[r²SCAN+rVV10] Ni7SbAs2 (space group P63cm): G = 29 GPa, elastic modulus (E) = 82 GPa